{"formula": "argutite (germanium oxide)", "case": "Au incorporated on the Ge sublattice (Au_Ge), charge -1, spin 1, about D2h symmetry, nucleus: Ge with 6 O at 1.84 to 1.91 Å, 3.44 Å from the atom with the most spin, mean of 4 alike", "xc": "hybrid DFT (HSE06)", "remark": "the isotropic part lacks core polarization", "principal ⁷³Ge hyperfine value (smallest in size) [MHz]": -0.24, "principal ⁷³Ge hyperfine value (middle in size) [MHz]": -0.33, "principal ⁷³Ge hyperfine value (largest in size) [MHz]": -0.65}